r2SCAN run on Nb3Mo2Fe (Cmmm) finished: magnetic moment at the Fe site = 2.28 Bohr magnetons
r2SCAN+U run on HgFePuO6 (P-31c) finished: magnetic moment at the Fe site = 3.93 Bohr magnetons, magnetic moment at the Pu site = 1.28 Bohr magnetons, magnetic moment at the O site = 0.04 Bohr magnetons
r2SCAN+rVV10 run on C6H8GdNO9S (P-1) finished: magnetic moment at the Gd site = 6.89 Bohr magnetons
r2SCAN run on V6Mo5Co (Immm) finished: magnetic moment at the Co site = 1.21 Bohr magnetons
r2SCAN run on NaAgRuF6 (P-31c) finished: magnetic moment at the Ru site = 1.18 Bohr magnetons
r2SCAN+rVV10 run on Ba2MnSbSe5 (Cmc21) finished: magnetic moment at the Mn site = 3.89 Bohr magnetons
r2SCAN run on TiCo3Ir2Al2 (P-4m2) finished: magnetic moment at the Ti site = -0.20 Bohr magnetons, magnetic moment at the Ir site = 0.20 Bohr magnetons
r2SCAN run on Pd5Pt (Cmmm) finished: magnetic moment at the Pt site = 0.43 Bohr magnetons
r2SCAN run on CsRb4Zn3F12 (Im-3m) finished: magnetic moment at the Cs site = 0.04 Bohr magnetons, magnetic moment at the Zn site = 0.11 Bohr magnetons
r2SCAN run on CuCrRhSe4 (Imma) finished: magnetic moment at the Cu site = -0.11 Bohr magnetons, magnetic moment at the Cr site = 2.81 Bohr magnetons, magnetic moment at the Rh site = -0.04 Bohr magnetons
r2SCAN+rVV10 run on C2H14Cl2CuN10O14 (P-1) finished: magnetic moment at the Cu site = 0.66 Bohr magnetons
r2SCAN run on MnPdAu2 (P4/mmm) finished: magnetic moment at the Mn site = 4.22 Bohr magnetons, magnetic moment at the Pd site = 0.04 Bohr magnetons, magnetic moment at the Au site = 0.07 Bohr magnetons
r2SCAN run on LaMnAgGe2 (I-4m2) finished: magnetic moment at the La site = 0.03 Bohr magnetons, magnetic moment at the Mn site = 3.92 Bohr magnetons, magnetic moment at the Ge site = -0.05 Bohr magnetons
r2SCAN run on EuGa2O4 (Ama2) finished: magnetic moment at the Eu site = 6.69 Bohr magnetons
r2SCAN run on VMnFe4 (P2/c) finished: magnetic moment at the V site = -1.55 Bohr magnetons, magnetic moment at the Mn site = 3.31 Bohr magnetons
r2SCAN run on Ba7Ag(BO3)6 (P-1) finished: magnetic moment at the Ag site = 0.11 Bohr magnetons